First-principles data

| Formula | System | Functional | Remark | Result |
|---|---|---|---|---|
| diffusion of B along the Σ3 (111) symmetric tilt grain boundary with a [1-10] tilt axis in bcc Mo | - | PBEsol | the same calculation in r2SCAN missed its lab check | B interstitial migration barrier along [1-10] 1.98 eV; B interstitial migration barrier along [11-2] 2.02 eV |
| isolated neutral Sn–Pb atom pair | lowest electronic state found, spin-unrestricted | scalar-relativistic LDA | unlike r2SCAN's | number of unpaired electrons (n<sub>α</sub> − n<sub>β</sub>) at r = 0.5 Å 2 |
| gas-phase reaction Zr(NCO)4 → Zr(NCO)3 + NCO | - | PBE0-D3(BJ) | - | r(Zr-N), leaving ligand, reactant geometry 2.021 Å; total Wiberg-Mayer bond order to the leaving ligand 0.88; relaxed force constant of the bond that breaks 310 N/m; Bader charge of the leaving ligand in the reactant -0.65 e; electronic dissociation energy to frozen fragments 524 kJ mol⁻¹ |
| Si(100)-(2×1) with H-Si-Si-H surface dimers (one H per dimer atom) | ethanol adsorbed, 1.18 nm² cell | optB88-vdW//r2SCAN+rVV10 | not checked against measurements | molecular adsorption energy (negative if bound) -0.39 eV |